Calculated properties

ordered WVS2.5Te1.5 (space group P3m1) by rVV10 => lattice parameter a 3.357 Å, length of lattice vector c 25.98 Å
CdZnGeO4 (space group Cm), N substituting for O (site 4 of 8), 12.5% N by r²SCAN => lattice parameter a 16.96 Å, lattice parameter b 3.218 Å, length of lattice vector c 6.114 Å, avg. dopant–NN distance (4 neighbors) 2.025 Å, volumetric strain based on volume per atom 0.592 %
Ba2CaRuFe2O9 (space group P-3m1) by HSEsol (remark: doubtful: it includes the strain energy of another functional's geometry) => enthalpy of mixing ΔH_mix from the P-3m1 end members Ba3RuFe2O9 and Ca3RuFe2O9 8.968 meV per atom
Ti3Mo2Zn, (101)-oriented film, ≈9-Å-thick layer, film plane {310} in the underlying cubic frame, outermost Ti exchanged for Zr by r²SCAN => DOS within ~0.2 eV of EF 1.032 states/eV per atom
EuTiO3Cl, (100)-oriented film, ≈9 Å thick, O → Se substitution at the outermost O sites by HSE12 => calculated electronic band gap 1.56 eV
V3Mo3Si2(10-10) surface (space group R32), film thickness 5.8 Å by GGA-PBEsol => workfunction 4.22 eV
Au7Ag5 (space group C2/m), (010) surface, 13.0 Å film by HSE (remark: doubtful: it includes the strain energy of another functional's geometry) => specific surface energy 0.99 J m⁻²
Sc3Ir2Cu (space group P4/mmm), (110) surface, 8.9 Å film by GGA-PBEsol => DOS within ~0.2 eV of EF 0.651 states/eV per atom